Simulation summary

| Formula | Space group | Method | Mean energy of the longitudinal polar phonons [meV] |
|---|---|---|---|
| AgAlGeSe<sub>4</sub> | I-4, #82 | r²SCAN+rVV10 and r²SCAN | 30 |
| CdClO<sub>3</sub>V | Pnma, #62 | DFT-r2SCAN | 50 |
| Ba<sub>2</sub>OSb<sub>2</sub>Zn<sub>2</sub> | P6<sub>3</sub>/mmc, #194 | r²SCAN+rVV10 and r²SCAN | 27 |
| ZrSe<sub>2</sub> (zirconium diselenide) | P6<sub>3</sub>mc, #186 | r²SCAN+rVV10 and r²SCAN | 27 |
| Cs<sub>2</sub>Mo<sub>3</sub>O<sub>12</sub>Zr | C2/c, #15 | DFT-r2SCAN | 42 |
| CaMg<sub>5</sub>S<sub>6</sub> | C2/m, #12 | DFT-r2SCAN | 47 |
| MgZnS2 | P-4m2 | DFT-r2SCAN | 47 |
| GeInO<sub>3</sub> | P-31m, #162 | DFT-r2SCAN | 65 |
| Ca<sub>2</sub>MgS<sub>3</sub> | P-3m1, #164 | DFT-r2SCAN | 45 |
| Cd<sub>2</sub>OS | Cmc2<sub>1</sub>, #36 | DFT-r2SCAN | 41 |
| Bi<sub>2</sub>GeTe<sub>4</sub> | R-3m, #166 | r²SCAN+rVV10 and r²SCAN | 14 |
| TiFeRuGe | F-43m | DFT-r2SCAN | 43 |
| GeSi3 | P-4m2 | DFT-r2SCAN | 33 |
| CdZn2Se3 | Cc | r²SCAN+rVV10 and r²SCAN | 29 |
| wurtzite magnesium selenide | P6<sub>3</sub>mc, #186 | r²SCAN+rVV10 and r²SCAN | 43 |
| BiIrSe | P213 | DFT-r2SCAN | 19 |